First-principles data

WC gives Br2CsH (I4/mcm) (remark: without LO-TO splitting) a top optical phonon of 1148 cm-1.
PBEsol predicts that S2SnSr (R-3m) (remark: without LO-TO splitting) has a top optical phonon of 240 cm-1.
r²SCAN predicts that Ga5LuNi (P4/mmm) (remark: without LO-TO splitting) has a top optical phonon of 243 cm-1.
PET-MAD-S 1.6 (machine-learned potential) predicts that Ba5Cd8La2Sr (I4/mmm) (remark: without LO-TO splitting) has a top optical phonon of 111 cm-1.
PET-OMat-S (machine-learned potential) predicts that Cd3Se2SnTe2 (P4mm) (remark: doubtful: it relaxed to a cell whose proportions differ from the given one's by over 8%; without LO-TO splitting) has a top optical phonon of 165 cm-1.
EAM (force field) predicts that Co6Pt5Ti (Cmmm) (remark: without LO-TO splitting) has a top optical phonon of 294 cm-1.
PET-OMat-S (machine-learned potential) predicts that CuGa3Y2Zn4 (P-4m2) (remark: without LO-TO splitting) has a top optical phonon of 247 cm-1.
PET-OMat-S (machine-learned potential) gives Mg2RhCuO6 (R3) (remark: without LO-TO splitting) a top optical phonon of 581 cm-1.
MACE-MPA-0 (machine-learned potential) gives Fe3Ni4 (R3) (remark: without LO-TO splitting) a top optical phonon of 232 cm-1.
N12 gives Ac2MgO4 (I4/mmm) (remark: without LO-TO splitting) a top optical phonon of 655 cm-1.
PBEsol predicts that Hg3STe2 (Imm2) (remark: without LO-TO splitting) has a top optical phonon of 244 cm-1.
PBEsol predicts that Sb2B3N5 (I-4m2) (remark: without LO-TO splitting) has a top optical phonon of 1012 cm-1.
MACE-MPA-0 (machine-learned potential) predicts that As2Ga3LiSe2 (P-4m2) (remark: without LO-TO splitting) has a top optical phonon of 350 cm-1.
MACE-MPA-0+D3(BJ) (machine-learned potential) predicts that BaHfN2O8 (P-3m1) (remark: without LO-TO splitting) has a top optical phonon of 948 cm-1.
PET-OMat-S (machine-learned potential) predicts that F6OsRb (R-3m) (remark: without LO-TO splitting) has a top optical phonon of 627 cm-1.
r²SCAN gives Bi2CaSr2 (Cmc2_1) (remark: doubtful: it relaxed to a cell whose proportions differ from the given one's by over 8%; without LO-TO splitting) a top optical phonon of 208 cm-1.
PET-OMat-S (machine-learned potential) gives Cd3Mg5Se4Te4 (R3m) (remark: without LO-TO splitting) a top optical phonon of 298 cm-1.
PBEsol gives AlGaMgO4 (R3m) (remark: without LO-TO splitting) a top optical phonon of 706 cm-1.
PET-OMat-S (machine-learned potential) predicts that NbRu8 (I4/mmm) (remark: without LO-TO splitting) has a top optical phonon of 218 cm-1.
SevenNet-0 (machine-learned potential) predicts that Fe2IrMn3Si6 (C2/m) (remark: without LO-TO splitting) has a top optical phonon of 363 cm-1.
PBEsol predicts that Ca2Pt2Zn (Immm) (remark: without LO-TO splitting) has a top optical phonon of 222 cm-1.
PBEsol gives Zr2TaCu3 (P4/mmm) (remark: without LO-TO splitting) a top optical phonon of 182 cm-1.
PBEsol gives Co5NiPt4 (Pmmm) (remark: without LO-TO splitting) a top optical phonon of 266 cm-1.
PBEsol gives wurtzite MgTe (P6_3mc) (remark: without LO-TO splitting) a top optical phonon of 261 cm-1.